Calculated properties

## rhombohedral antimony, at 6 GPa
DFT (PBEsol) results
remark: doubtful: the k-mesh, or the interpolation on it, may be too coarse
density of electronic states g(E) within roughly 0.2 eV on either side of the Fermi level: 0.382 states/eV per atom
average band velocity magnitude at E$_{F}$: 9.572 10⁵ m/s

## LuMn5 (P6/mmm), on the lattice of LuNi5
DFT (PBE) results
density of electronic states g(E) within roughly 0.2 eV on either side of the Fermi level: 1.717 states/eV per atom
maximum spin magnetic moment on a single atom: 0.787 Bohr magnetons

## monoclinic SiSI$_{2}$ (C2/m)
DFT (PBE) results
density of electronic states g(E) within roughly 0.2 eV on either side of the Fermi level: 0.462 states/eV per atom

## trigonal Ni$_{2}$SeTe (P$\bar{3}$m1)
SCAN results
remark: doubtful
density of electronic states g(E) within roughly 0.2 eV on either side of the Fermi level: 0.552 states/eV per atom

## rhombohedral manganese palladium cadmium antimonide Mn$_{2}$PdCdSb$_{2}$ (R3m)
DFT (PBEsol) results
remark: not the ground state
density of electronic states g(E) within roughly 0.2 eV on either side of the Fermi level: 0.517 states/eV per atom
near-E$_{F}$ spin polarization: -38.94 %
maximum spin magnetic moment on a single atom: 4.060 Bohr magnetons

## tetragonal thorium bismuth nitride Th$_{2}$BiN$_{2}$ (I4/mmm), at 2 GPa
DFT (PBEsol) results
density of electronic states g(E) within roughly 0.2 eV on either side of the Fermi level: 0.177 states/eV per atom

## tetragonal cesium cadmium antimonide CsCdSb (P4/nmm)
r2SCAN+D4 results
density of electronic states g(E) within roughly 0.2 eV on either side of the Fermi level: 0.076 states/eV per atom
G$_{H}$: 9.84 GPa
aggregate Young's modulus Y (VRH): 25.48 GPa
elastic stiffness coefficient c$_{11}$: 41.90 GPa
elastic stiffness coefficient c$_{12}$: 10.09 GPa
elastic stiffness coefficient c$_{13}$: 13.42 GPa

## dhcp aluminum, at 1.5 GPa
rSCAN results
density of electronic states g(E) within roughly 0.2 eV on either side of the Fermi level: 0.365 states/eV per atom
average band velocity magnitude at E$_{F}$: 13.57 10⁵ m/s

## tetragonal PtGe$_{3}$Se$_{3}$Te (P4/mmm), +2% uniaxial strain along [110], other dimensions held
BLYP results
remark: doubtful
density of electronic states g(E) within roughly 0.2 eV on either side of the Fermi level: 0.228 states/eV per atom

## orthorhombic titanium tungsten oxide TiWO$_{4}$ (Cmmm), on the lattice of TiVO4
DFT (PBEsol) results
density of electronic states g(E) within roughly 0.2 eV on either side of the Fermi level: 0.608 states/eV per atom

## B1 zirconium mononitride, +3% biaxial strain in the (001) plane, other dimensions held
DFT (PBE) results
density of electronic states g(E) within roughly 0.2 eV on either side of the Fermi level: 0.359 states/eV per atom
average band velocity magnitude at E$_{F}$: 9.483 10⁵ m/s
E$_{strain}$: 38.09 meV/atom
average in-plane stress (tensile positive): 15.53 GPa

## TaSnS3Se, sheet, +2% biaxial strain in its plane
DFT (LDA) results
density of electronic states g(E) within roughly 0.2 eV on either side of the Fermi level: 0.364 states/eV per atom
E$_{strain}$: 6.819 meV/atom
average in-plane stress (tensile positive): 1.394 N/m